Calculated properties

Compound, Space group, Case, Functional, Result
SnCuNi2, Fm-3m, at p = 4 GPa, rSCAN, density of states within about 0.2 eV of the Fermi level 0.498 states/eV per atom; mean Fermi velocity 6.715 10⁵ m/s
C15 Ni2La, Fd-3m, -, LDA (VWN), density of states within about 0.2 eV of the Fermi level 0.595 states/eV per atom